{"compound": "amorphous Ga-Zn oxide (Ga:Zn = 1:2)", "system": "O atom (bonded to 2 Ga and 1 Zn; to 2 Ga and 2 Zn without the defect; 2.46 Å from the defect) at an O vacancy (charge +2; the missing O was bonded to 2 Ga and 2 Zn; nearest metals Zn at 2.1 Å, Ga at 2.5 Å, Ga at 2.6 Å, Ga at 2.6 Å and Zn at 2.7 Å)", "method": "HSE06 on r2SCAN geometries", "remark": "such values missed their lab check; a learned potential made the glass", "NQCC C_Q for ¹⁷O [MHz]": 5.07}
{"compound": "amorphous GaZnO_x (Ga/Zn = 1/5)", "system": "Zn atom (bonded to 4 O; 3.57 Å from the defect) at an O vacancy (charge 0; the missing O was bonded to 1 Ga and 2 Zn; nearest metals Ga at 1.5 Å, Zn at 1.5 Å, Zn at 2.2 Å, Zn at 3.2 Å and Zn at 3.6 Å)", "method": "LAK on r2SCAN geometries", "remark": "such values missed their lab check; a learned potential made the glass", "⁶⁷Zn quadrupolar coupling constant C_Q [MHz]": 19.3}
{"compound": "H3PO4-mediated Si–O bond scission in the SiO2 model cluster Si(OSiH3)(OH)2-OSiH3 in water", "system": "no extra explicit waters, [etchant] = 1 mol/L, by an associative mechanism", "method": "r2SCAN-D4/SMD//B3LYP-D4", "remark": "this method missed its lab check", "free energy of the pre-reaction complex with respect to the isolated reactants at 25 °C [kJ mol⁻¹]": 12.0, "ΔG at 25 °C from the separated reactants to the first transition state (Si–O bond formation with hydrogen transfer) [kJ mol⁻¹]": 72.6, "Gibbs free energy of the intermediate (adduct) relative to the separated reactants at 25 °C [kJ mol⁻¹]": 63.8, "ΔG of the product complex vs. separated reactants (25 °C) [kJ mol⁻¹]": 22.3}
{"compound": "water attack facilitated by NH3(aq) on the SiN_x model cluster Si(NH2)2(OH)-NH2 with rupture of the Si–N bond", "system": "direct mechanism with no adduct intermediate, 3 additional explicit waters, etchant concentration 1 mol/L", "method": "PBE0-D3(BJ)/SMD//B3LYP-D4", "remark": "this method missed its lab check", "free energy of the pre-reaction complex with respect to the isolated reactants at 25 °C [kJ mol⁻¹]": 8.4, "Gibbs energy at 25 °C of the activated complex (forming Si···O, breaking Si···N, transfer of H) minus that of the isolated reactants [kJ mol⁻¹]": 55.4, "ΔG of the product complex vs. separated reactants (25 °C) [kJ mol⁻¹]": -43.5}
{"compound": "Au/TaC(100) (single adatom, bare surface)", "method": "r2SCAN+rVV10", "remark": "this method missed its lab check on barriers", "hopping barrier along the easiest diffusion direction [eV]": 0.072}
{"compound": "3C-SiC", "system": "Cl_{C} defect, total magnetization (μB): 1 for q = +2, 0 for q = +1", "method": "hybrid DFT (HSE06)", "(+2/+1) CTL above the VBM [eV]": 1.76, "(+2/+1) CTL below the CBM [eV]": 0.46}
{"compound": "cubic In2O3", "system": "Se_{O} defect, defect charge +4, off-center Se resembling an interstitial next to a vacancy, scattering by free carriers excluded, 1e20 defects per cm³", "method": "r2SCAN + T-matrix and Boltzmann transport", "remark": "this method missed its lab check on dopants that give free carriers", "⟨τph-def⁻¹⟩ at 0.5 THz (mass difference only) [ns⁻¹]": 0.0047, "⟨τph-def⁻¹⟩ at 1 THz (mass difference only) [ns⁻¹]": 0.077, "⟨τph-def⁻¹⟩ at 1.5 THz (mass difference only) [ns⁻¹]": 0.43, "⟨τph-def⁻¹⟩ at 2 THz (mass difference only) [ns⁻¹]": 1.6, "⟨τph-def⁻¹⟩ at 3 THz (mass difference only) [ns⁻¹]": 6.3, "⟨τph-def⁻¹⟩ at 4 THz (mass difference only) [ns⁻¹]": 10}
{"compound": "isolated Ga atom on substrate-free 1T-ZrS2 single layer with a cross-layer S vacancy pair on nearest-neighbour top and bottom sites", "method": "r2SCAN+rVV10", "remark": "not checked against measurements; may not be converged; the empty opening is metastable; assumes that the spin changes freely", "through-sheet diffusion barrier from where the atom lands [eV]": 0.39}
{"compound": "hydroxylated β-Ga2O3(010), with 5.8 terminal OH and 5.8 bridging OH per nm²", "system": "surface O atom (bonded to 2 Ga, and to Ga of the adsorbate; 1.7 Å below the adsorbate-free surface's top heavy atom) beside the adsorbed product of the step O-H* + GaEt3 → O-GaEt2* + C2H6, coverage 0.73 per nm²", "method": "PBEsol ΔSCF on r2SCAN+rVV10 geometries", "remark": "its lab check passed, but had no case like this; the product may have lower forms", "O 1s core ionization energy (relative to the vacuum level of the surface with no adsorbate, calibrated using one experimental peak) [eV]": 535.94, "binding energy offset of the oxygen 1s photoemission peak from the substrate's own peak [eV]": 0.17}
{"compound": "the gas-phase dissociation GeCl3(hfac) → GeCl2(hfac) + Cl", "system": "hfac: hexafluoroacetylacetonato", "method": "PBE0-D3(BJ)//ωB97X-D3(BJ)", "remark": "not checked against measurements", "bond dissociation energy (BDE) at 0 K [eV]": 2.80}
{"compound": "alpha-Al2O3", "space_group": "R-3c", "system": "Ge on Al's site next to Si on Al's site, charge +1, spin 1/2, about C1 symmetry, nucleus: Si with 6 O at 1.73 to 1.88 Å, part of the defect, 3.69 Å from the atom with the most spin", "method": "hybrid DFT (HSE06)", "remark": "this charge is never the stable one", "Voronoi atomic spin population ρ [electrons]": 0.004, "s-projected spin magnetization within the atom's PAW sphere [electrons]": 0.002, "p-projected spin magnetization within the atom's PAW sphere [electrons]": 0.001, "d contribution to the site's PAW-sphere spin magnetisation [electrons]": 0.001}
{"compound": "monoclinic ZrO2", "system": "Pt_{Zr} defect, total magnetization (μB): 2 for q = +2, 1 for q = +1", "method": "DD-r2SCAN", "remark": "the same atoms are lower as another defect; such values missed their lab check", "vertical photoluminescence energy for electron capture at charge +2 [eV]": 4.55}
{"compound": "amorphous multicomponent oxide with In, Ga and Zn cations in a mole ratio of 3:2:1", "system": "In atom (bonded to 6 O; 2.97 Å from the defect) at interstitial H (charge -1; as a hydroxyl; nearest metals Zn at 2.4 Å, Ga at 2.4 Å, Ga at 2.5 Å, Ga at 2.7 Å and In at 2.9 Å)", "method": "DFT (r2SCAN)", "remark": "not checked against measurements; a learned potential made the glass; metals trap two of the electrons, and in HSE06 such forms are almost never as stable as charge +1; includes a lasting rearrangement of the glass; without the cell's charged background, about 0.2 eV higher per unit of positive charge; with the core hole its sign may differ", "In 1s XPS binding energy shift (initial-state approximation) referenced to the mean of all In sites in the defect-free film [eV]": -0.18, "defect-induced initial-state shift in the In 1s binding energy of the same atom [eV]": 0.04}
{"compound": "Ge(100)-(2×1), with one H on each dimer atom", "system": "etch step (*Ge)2(*GeH)GeH + HBr(g) → (*Ge)(*GeH)GeHBr + *GeH (HBr breaking the Ge-Ge back bond), 1.28 nm² cell", "method": "r2SCAN+rVV10", "remark": "not checked against measurements", "reactant adsorption energy (negative if bound) [eV]": -0.21, "relative energy of the product (separated reactants = 0) [eV]": -0.02}
{"compound": "elementary step AlCl4* → AlCl3* + Cl* on the Al/Cu-terminated θ-CuAl2(101) surface", "method": "optB88-vdW//rev-vdW-DF2", "remark": "this method puts whole depositions too far uphill", "energy change of the surface reaction, each species adsorbed on its own [eV]": -0.50}
{"compound": "wurtzite GaN", "space_group": "#186", "system": "nearest-neighbor Li_{Ga}–P_{N} pair, charge +1, spin 1/2, about C1 symmetry, nucleus: N with 1 P at 1.75 Å, 2 Ga at 1.99 to 2.00 Å and 1 Li at 2.00 Å, 1.75 Å from the atom with the most spin", "method": "hybrid DFT (HSE06)", "remark": "this charge is never the stable one", "¹⁴N principal hyperfine coupling constant (smallest in magnitude) [MHz]": -1.28, "¹⁴N A-tensor eigenvalue of intermediate magnitude [MHz]": -1.72, "A(¹⁴N) principal value (largest in magnitude) [MHz]": 9.37, "core-polarization contribution to the ¹⁴N isotropic hyperfine coupling constant [MHz]": -3.13}
{"compound": "V_N near the interfaces of Si3N4 on polar-terminated Al0.25Ga0.75N", "system": "5.8 Å into the Al0.25Ga0.75N from interface 2, the N face, (000-1), of Al0.25Ga0.75N against Si3N4, total charge +2, reaction: H in the N vacancy → the vacancy + H on a nearby anion", "method": "hybrid DFT (HSE06)", "remark": "one path at one site in one model; not checked against measurements", "activation barrier in the forward direction [eV]": 2.23}
{"compound": "IrAl", "space_group": "#221", "system": "Sc diffusion by exchange with a vacancy, Al-site substitutional–vacancy pair, vacancy also on the Al site", "method": "DFT (r2SCAN)", "Q_Bader(Sc), lowest-energy state [e]": 1.59, "local magnetic moment on Sc in the most stable configuration [μ_B]": 0, "relaxation volume in the lowest-energy state [Å3]": -1.6, "closest Sc-Ir contact in the lowest-energy structure [Å]": 2.64, "closest Sc-Al contact in the lowest-energy structure [Å]": 2.98}
{"compound": "a Si dangling bond (backed by three C) with Al in place of the Si near the interface of SiO2 on the polar faces of 4H-SiC", "system": "0.8 Å into the 4H-SiC from interface 1, the Si face, (0001), of 4H-SiC against SiO2", "method": "DFT (r2SCAN)", "remark": "one site in one model; not checked against measurements", "passivation reaction energy (negative if exothermic) exchanging atoms with fcc Al and Si (Fermi level at mid-gap of 4H-SiC) [eV]": -0.98}
{"compound": "amorphous TiSi2O6", "system": "one He atom, at one cell's bottleneck, in a ring of 3 Ti, 3 Si and 6 O atoms, centred 2.24 Å from the nearest atom of the undisturbed glass, closest contact He to O 2.38 Å", "method": "r2SCAN on r2SCAN+rVV10 geometries", "remark": "not checked against measurements; a learned potential made the glass", "permeation activation energy EP (maximum along the most favorable pathway through the glass, measured from the free gas) [eV]": 0.32, "diffusion energy barrier ΔE_diff (top of the easiest pathway through the glass, with the lowest-energy site as zero) [eV]": 0.33}
{"compound": "W_Zn-doped Zn2SnO4 (P4122) at 3.12% Zn-site occupancy, 7.7×10²⁰ cm⁻³", "system": "uncharged dopants in a regular array, each next to 6 oxygen atoms, r2SCAN lattice as before doping, point symmetry 2 at the dopant, SOC ignored", "method": "DFT (r2SCAN)", "remark": "the same calculation in HSE06 missed its lab check", "Drude effective mass in the c direction of the dopant-free host with the same number of electrons in rigid bands [mₑ]": 0.403, "free-carrier optical mass for light polarized perpendicular to c (rigid-band host, equal electron concentration) [mₑ]": 0.397}
{"compound": "Fe on Zr's site in free-standing monolayer 1T-ZrS2", "method": "r2SCAN+rVV10", "remark": "such values missed their lab check", "(+2/+1) CTL above the VBM [eV]": -0.36, "(+2/+1) CTL below the CBM [eV]": 1.90, "vacuum-aligned ε(+2/+1) [eV]": -7.16, "(-1/-2) CTL above the VBM [eV]": 1.72, "(-1/-2) CTL below the CBM [eV]": -0.19, "vacuum-aligned ε(-1/-2) [eV]": -5.08}
{"compound": "HfZrO4", "space_group": "#7", "system": "nearest-neighbor Ti_{Hf}–H_{i} pair, polar orthorhombic phase, Hf and Zr in alternate (001) planes, charge -2, spin 1/2, about C1 symmetry, nucleus: Hf with 1 H at 1.98 Å and 7 O at 2.06 to 2.49 Å, 3.61 Å from the atom with the most spin", "method": "hybrid DFT (HSE06)", "remark": "hardly checked against measurements for such a metal; the isotropic part lacks core polarization", "smallest-magnitude principal value of the ¹⁷⁷Hf hyperfine tensor [MHz]": 0.19, "¹⁷⁷Hf principal hyperfine coupling constant (middle by magnitude) [MHz]": 0.33, "largest-magnitude principal value of the ¹⁷⁷Hf hyperfine tensor [MHz]": 0.52}
{"compound": "3C-SiC (F-43m) with Se on 1.56% of the C sites (7.6×10²⁰ cm⁻³)", "system": "periodic array of neutral dopants, at the undoped r2SCAN lattice, no spin-orbit coupling", "method": "HSE06 on r2SCAN geometries", "remark": "not checked against measurements", "ΔEV on doping (host-core aligned) [eV]": -0.039, "band-unfolding weight of the VBM state [%]": 99, "proportion of the VBM wavefunction residing on Se [%]": 1.1, "doping-induced conduction band edge shift (aligned at the host cores) [eV]": -0.162, "spectral weight retained by the conduction band edge [%]": 98, "Se-projected weight of the conduction-band edge [%]": 1.7}